Computed values

Calculations on an interfacial N dangling bond backed by two Si and one Ga, with F added, in Si3N4 on the polar faces of GaN (a-Si3N4/GaN(0001) Ga-face, interface 1, 1.4 Å into the a-Si3N4) with HISS (remark: one site in one model; shallow levels aren't counted; a lower structure may be missing) yield a q (E_VBM ≤ EF ≤ E_CBM, GaN) of 0.00 e.